Calculated properties

HSE06 hybrid DFT run on Cs1 Fr3 H4 Pt2 (#38), (100) in-plane biaxial strain of +3%, no out-of-plane cell relaxation finished: lowest optical phonon at the zone centre (negative if imaginary) = 12.62 cm⁻¹
rVV10 run on Ge3 Mg1 O4 (#107) finished: formation energy = -1.51 eV/atom
SevenNet-l3i5 (machine-learned potential) run on Bi1 F6 Hg1 K1 (#174) finished: lowest optical phonon at the zone centre (negative if imaginary) = 12.59 cm⁻¹
DFT (PBEsol) run on YTi2N3 (I4/mmm), at 6 GPa (remark: without LO-TO splitting) finished: highest zone-center phonon = 626 cm-1
DD-RSH-CAM run on Al1 O2 P1 S2 (#1) finished: calculated band gap = 6.01 eV
r2SCAN meta-GGA run on ditantalum silicide (#140) finished: lattice constant a = 6.176 Å, lattice constant c = 5.047 Å, density = 13.46 g/cm³, mean distance to the nearest neighbour = 2.596 Å [experiment: a = 6.157, c = 5.039 Å (Al2Cu type, tetragonal), density = 13.54 g/cm³ (tetragonal, X-ray density)]
DFT (PBEsol) run on Hg4 S1 Se2 Te1 (#65) finished: density of states within about 0.2 eV of the Fermi level = 0.517 states/eV per atom, shear modulus (Hill average) = 19.89 GPa, Young's modulus (Hill average) = 54.55 GPa, Poisson's ratio (Hill average) = 0.371, longitudinal speed of sound in a polycrystal = 3.113 km/s, transverse speed of sound in a polycrystal = 1.408 km/s
HSE06 hybrid DFT run on Sc2O (P63mc) (remark: without LO-TO splitting) finished: highest zone-center phonon = 419 cm-1
HSE06 hybrid DFT run on As3 B2 Ga2 Sb1 (#8) finished: formation energy = -0.02 eV/atom
DFT (PBEsol) run on F4 In1 K1 Rb2 (#6) finished: lowest optical phonon at the zone centre (negative if imaginary) = -140.4 cm⁻¹, mean electronic relative permittivity = 2.749, long-wavelength refractive index (mean over directions) = 1.658
DFT (PBEsol) run on In4P3Sb (R3m) (remark: without LO-TO splitting) finished: highest zone-center phonon = 315 cm-1
WC run on Ag2 Ga1 In1 Te4 (#121) finished: formation energy = -0.21 eV/atom
DFT (PBEsol) run on Mg1 Pb4 Se1 Te4 (#44), in the MgHg₄SeTe₄ lattice finished: lowest optical phonon at the zone centre (negative if imaginary) = -65.50 cm⁻¹
r2SCAN meta-GGA run on Pt1 Ru5 (#189) finished: lattice constant a = 4.706 Å, lattice constant c = 4.304 Å, density = 14.09 g/cm³, mean distance to the nearest neighbour = 2.658 Å
DSH run on S1 Se5 Zr3 (#156), (0001) plane strained biaxially by -1% finished: calculated smallest direct gap = 1.804 eV
vdW-DF3-opt1 run on F2 I1 Na1 (#194) finished: volume = 20.3 Å³/atom